DFT results

## low-density amorphous structure of InGaZnO4 at 5.53 grams per cubic centimetre, O atom (bonded to 1 In, 1 Ga and 1 Zn at 1.82 to 2.10 Å), pristine, quenched model 6
r2SCAN with semicore states results
remark: such values missed their lab check; a learned potential made the glass
¹⁷O quadrupolar coupling constant C_Q: 5.26 MHz